First-principles data

compound	case	theory	remark	O 1s binding energy shift in the initial-state approximation, relative to the O mean in the pristine film [eV]	initial-state O 1s core-level binding energy shift relative to the same atom in the defect-free structure [eV]
amorphous Ga-Zn oxide (Ga:Zn = 5:1)	O atom (bonded to 3 Ga; 3.54 Å from the defect) at interstitial H (charge -1; as H on metal; nearest metals Ga at 1.6 Å, Ga at 1.7 Å, Ga at 2.8 Å, Ga at 3.0 Å and Ga at 3.1 Å)	r2SCAN	not checked against measurements; a learned potential made the glass; usually not the lowest form at this charge; without the cell's charged background, about 0.2 eV higher per unit of positive charge; with the core hole its sign may differ	-0.46	-0.30
amorphous mixed oxide of indium, gallium and zinc in the atomic proportions 4:1:1	O atom (bonded to 4 In; 3.12 Å from the defect) at an O vacancy with one H 3.7 Å away (charge -1; as H on metal; the missing O was bonded to 4 In; the metals nearest to the vacant site are Ga at 1.7 Å, In at 1.7 Å, In at 1.8 Å, In at 3.2 Å and Zn at 3.6 Å)	r2SCAN	not checked against measurements; a learned potential made the glass; it may ionize in a larger cell; metals trap two of the electrons, and in HSE06 such forms are almost never as stable as charge +1; without the cell's charged background, about 0.2 eV higher per unit of positive charge; with the core hole its sign may differ	0.15	0.28
amorphous In-Zn oxide (In:Zn = 1:5)	O atom (bonded to 4 Zn; 3.03 Å from the defect) at interstitial H (charge -1; as a hydroxyl; nearest metals Zn at 2.4 Å, Zn at 2.6 Å, Zn at 2.7 Å, Zn at 2.9 Å and Zn at 3.0 Å)	r2SCAN	not checked against measurements; a learned potential made the glass; it may ionize in a larger cell; metals trap two of the electrons, and in HSE06 such forms are almost never as stable as charge +1; without the cell's charged background, about 0.2 eV higher per unit of positive charge; with the core hole its sign may differ	0.30	-0.12
amorphous In-Zn mixed oxide with a molar In-to-Zn ratio of 2:1	O atom (bonded to 2 In and 1 Zn; to 2 In and 2 Zn without the defect; 3.99 Å from the defect) at an O vacancy (charge +2; the missing O was bonded to 3 In and 1 Zn; nearest metals In at 2.3 Å, In at 2.3 Å, In at 2.6 Å, Zn at 2.7 Å and In at 3.3 Å)	r2SCAN	not checked against measurements; a learned potential made the glass; includes a lasting rearrangement of the glass; without the cell's charged background, about 0.2 eV higher per unit of positive charge; with the core hole its sign may differ	-0.46	-0.37
amorphous mixed oxide of indium, gallium and zinc in the atomic proportions 2:3:1	O atom (bonded to 1 In and 2 Ga; 3.42 Å from the defect) at interstitial H (charge +1; as a hydroxyl; nearest metals Ga at 2.5 Å, Ga at 2.6 Å, Ga at 2.6 Å, Zn at 2.7 Å and In at 2.8 Å)	r2SCAN	not checked against measurements; a learned potential made the glass; without the cell's charged background, about 0.2 eV higher per unit of positive charge; with the core hole its sign may differ	-0.24	0.09
amorphous mixed oxide of indium, gallium and zinc in the atomic proportions 10:1:1	O atom (bonded to 1 In, 1 Ga and 1 Zn; 3.72 Å from the defect) at interstitial H (charge -1; as a hydroxyl; nearest metals In at 2.4 Å, In at 2.7 Å, In at 2.8 Å, Ga at 2.9 Å and In at 3.4 Å)	r2SCAN	not checked against measurements; a learned potential made the glass; the structure isn't a minimum in HSE06; it may ionize in a larger cell; metals trap two of the electrons, and in HSE06 such forms are almost never as stable as charge +1; includes a lasting rearrangement of the glass; without the cell's charged background, about 0.2 eV higher per unit of positive charge; with the core hole its sign may differ	0.01	0.16
amorphous In-Ga mixed oxide with a molar In-to-Ga ratio of 2:1	O atom (bonded to 3 In and 1 Ga; 3.04 Å from the defect) at interstitial H (charge +1; as a hydroxyl; nearest metals In at 2.3 Å, In at 2.5 Å, In at 2.8 Å, In at 2.8 Å and In at 2.8 Å)	r2SCAN	not checked against measurements; a learned potential made the glass; without the cell's charged background, about 0.2 eV higher per unit of positive charge; with the core hole its sign may differ	0.34	-0.07
amorphous Ga-Zn mixed oxide with a molar Ga-to-Zn ratio of 2:1	O atom (bonded to 2 Ga and 1 Zn; 3.62 Å from the defect) at interstitial H (charge +1; as a hydroxyl; nearest metals Ga at 2.3 Å, Zn at 2.5 Å, Zn at 2.5 Å, Ga at 2.9 Å and Ga at 3.1 Å)	r2SCAN	not checked against measurements; a learned potential made the glass; without the cell's charged background, about 0.2 eV higher per unit of positive charge; with the core hole its sign may differ	-0.18	0.27
amorphous mixed oxide of indium, gallium and zinc in the atomic proportions 3:1:1	O atom (bonded to 3 In and 1 Zn; 3.50 Å from the defect) at an O vacancy with one H 2.8 Å away (charge -1; as H on metal; the missing O was bonded to 3 In; the metals nearest to the vacant site are In at 1.6 Å, In at 1.8 Å, In at 2.3 Å, In at 3.2 Å and Ga at 3.6 Å)	r2SCAN	not checked against measurements; a learned potential made the glass; it may ionize in a larger cell; metals trap two of the electrons, and in HSE06 such forms are almost never as stable as charge +1; without the cell's charged background, about 0.2 eV higher per unit of positive charge; with the core hole its sign may differ	0.33	-0.14
amorphous mixed oxide of indium, gallium and zinc in the atomic proportions 1:3:2	O atom (neighbours Ga at 1.87 Å (which has 4 O), Zn at 1.88 Å (3 O), In at 2.07 Å (5 O); 3.83 Å from the defect) at an O vacancy (charge 0; the missing O was bonded to 2 In, 1 Ga and 1 Zn; nearest metals In at 1.8 Å, Zn at 1.9 Å, In at 2.3 Å, Zn at 3.2 Å and Ga at 3.2 Å)	r2SCAN	not checked against measurements; a learned potential made the glass; includes a lasting rearrangement of the glass; with the core hole its sign may differ	-0.32	-0.63
amorphous mixed oxide of indium, gallium and zinc in the atomic proportions 2:1:1	O atom (bonded to 1 In, 1 Ga and 1 Zn; 2.79 Å from the defect) at an O vacancy with one H 2.1 Å away (charge -1; as H on metal; the missing O was bonded to 2 In and 1 Ga; the metals nearest to the vacant site are Ga at 1.5 Å, In at 1.7 Å, In at 2.3 Å, Ga at 3.8 Å and In at 3.9 Å)	r2SCAN	not checked against measurements; a learned potential made the glass; metals trap two of the electrons, and in HSE06 such forms are almost never as stable as charge +1; without the cell's charged background, about 0.2 eV higher per unit of positive charge; with the core hole its sign may differ	-0.14	-0.04
amorphous mixed oxide of indium, gallium and zinc in the atomic proportions 1:4:1	O atom (bonded to 1 Ga and 3 Zn; to 1 Ga and 2 Zn without the defect; 2.66 Å from the defect) at an O vacancy holding two H (charge +2; as one H on metal and a hydroxyl; the missing O was bonded to 1 In, 1 Ga and 1 Zn; nearest metals Ga at 2.1 Å, Zn at 2.2 Å, In at 2.7 Å, Ga at 2.8 Å and Zn at 3.1 Å)	r2SCAN	not checked against measurements; a learned potential made the glass; without the cell's charged background, about 0.2 eV higher per unit of positive charge; with the core hole its sign may differ	0.61	0.69